Simulation summary

Formula, Symmetry, Method, Superconducting pairing gap [meV], Relative spread of the superconducting gap [%], London magnetic penetration depth [nm], Coherence length in the superconducting state [nm], γ (with electron-phonon mass enhancement) [mJ/(K² mol of formula units)], DOS at E_F summed over both spin channels [per eV per atom]
TiOsP, P-62m, PBEsol+SOC, 2.1, 27, 110, 9.9, 12, 0.79